1. CsK4CuO2Se in P4/mmm, point defect F_O, 1-in-8 replacement: DFT-LDA (remark: doubtful) net spin magnetization integrated over the cell 0.000 μ_B, largest on-site spin moment 0.000 μ_B
2. Na3InCl6 in R-3, point defect Se_Cl, 1-in-18 replacement: DFT (PBEsol) net spin magnetization integrated over the cell 1 μ_B, largest on-site spin moment 0.365 μ_B
3. In8PAs3Sb4 in Pm, point defect V_Sb (q = 0) (site 4 of 4), 32-atom supercell: DFT-LDA (remark: doubtful) net spin magnetization integrated over the cell 0.170 μ_B, largest on-site spin moment 0.026 μ_B
4. barium metavanadate (BaV2O6) in C222, point defect Ti_V (site 1 of 2), 1-in-6 replacement: LDA+U net spin magnetization integrated over the cell 1 μ_B, largest on-site spin moment 0.471 μ_B
5. kesterite Cu2ZnGeTe4, vanadium replacing Ge, 1-in-4 replacement: r2SCAN meta-GGA (remark: doubtful: the moment doesn't fit the electron count, so bands are partly filled on this k-mesh) net spin magnetization integrated over the cell 1.895 μ_B, largest on-site spin moment 2.099 μ_B
6. La2FeZnO6 in R-3, point defect Sr_La, 1-in-8 replacement: HSE06 hybrid DFT net spin magnetization integrated over the cell 15 μ_B, largest on-site spin moment 3.481 μ_B
7. cesium tetrafluoroaluminate (CsAlF4) in P-62m, point defect Hg_Al, 1-in-6 replacement: SOGGA net spin magnetization integrated over the cell 0.999 μ_B, largest on-site spin moment 0.308 μ_B
8. MgCdZn6S8 in P-42m, point defect Bi_Zn (site 1 of 3), 1-in-12 replacement: DD-RSH-CAM net spin magnetization integrated over the cell 1 μ_B, largest on-site spin moment 0.261 μ_B
9. fluorite-type barium fluoride, point defect Lu_Ba, 1-in-8 replacement: r2SCAN meta-GGA net spin magnetization integrated over the cell 1 μ_B, largest on-site spin moment 0.024 μ_B
10. SrZrGe2O7 in C2, Ga substituting for Ge, 1 in 6: r2SCAN+D3(BJ) net spin magnetization integrated over the cell 1 μ_B, largest on-site spin moment 0.698 μ_B
11. zircon-type ZrSiO4, point defect Cd_Si, 1-in-6 replacement: AM05 net spin magnetization integrated over the cell 2 μ_B, largest on-site spin moment 0.429 μ_B
12. delafossite YCuO2 in R-3m, Co substituting for Cu, 1 in 7: r2SCAN meta-GGA net spin magnetization integrated over the cell 2 μ_B, largest on-site spin moment 1.854 μ_B